DFT results

formula; symmetry; system; method; calculated E_gap [eV]
Ti6RuFe; I4/mmm; (100) surface, 4.2 Å film; HSE06 hybrid DFT; 0.00